First-principles data

[HSE12s] rhombohedral LaAgZn2 in R3m: calculated bandgap energy = 0.0 eV
[WC] cubic ordered PdGe0.5Si0.5 in Fm-3m: calculated bandgap energy = 0.0 eV
[revTPSS] tetragonal RbAg3Mg4Sb4 in I4mm: calculated bandgap energy = 0.0 eV
[HSE] monoclinic InGa2NAs2 in Cm: calculated bandgap energy = 0.0 eV
[HSE] LaHgHfAs3 in P21/m: calculated bandgap energy = 0.0 eV
[r²SCAN] Mg2Hg3SeTe4 in R3m, on the lattice of Mg2Hg3STe4 (remark: doubtful: the gap is so narrow that the bands may be crossed or inverted): calculated bandgap energy = 0.1 eV
[r²SCAN+SOC] cubic Co2AlSi in Fm-3m: calculated bandgap energy = 0.0 eV
[GGA-PBEsol] vacancy-ordered double perovskite caesium hexachloroplumbate(IV) in Fm-3m, in the Cs2GeCl6 lattice: calculated bandgap energy = 1.2 eV